Simulation summary

Q: What does r2SCAN + T-matrix give for Se$_\text{C}$ in 3C-silicon carbide (q = +1, 1 unpaired spin) (remark: not checked against measurements; the defect's scattering is probably a little low; a charged defect's resonance can depend on the cell's size; leaves out scattering by the defect's spin or reorientation; sensitive to a small gap between the defect's levels)?
A: The ν$_{res}$, lowest resonant scattering frequency of phonons, sharp or broad, from phase shifts is 5.2 THz.

Task: estimate the r2SCAN + T-matrix result for Nb$_\text{Mg}$ in MgO (magnesium oxide) in No. 225 (charge-neutral, N↑ − N↓ = 3) (remark: not checked against measurements; leaves out scattering by the defect's spin or reorientation).
Answer: ν$_{res}$, lowest resonant scattering frequency of phonons, sharp or broad, from phase shifts 6.2 THz